Calculated properties

Be3Mg5S6Se2 in P3m1, trigonal was studied in MACE-MPA-0 (machine-learned potential), where its V/N equals 20.7 Å3/atom.
Within PBEsol, AgSiZr in P-6m2, hexagonal is found to have a V/N of 17.1 Å3/atom.